Computed values

[r²SCAN+rVV10] Ga2AlSbSe3 in Cm: volume = 25.5 Å³/atom
[PBEsol] tetragonal Co5AlSi2 in P4/mmm: volume = 10.6 Å³/atom
[r2SCAN] orthorhombic YNb3O6 in Immm: volume = 12.3 Å³/atom
[r2SCAN] tetragonal TiTaCr in P4/nmm: volume = 15.9 Å³/atom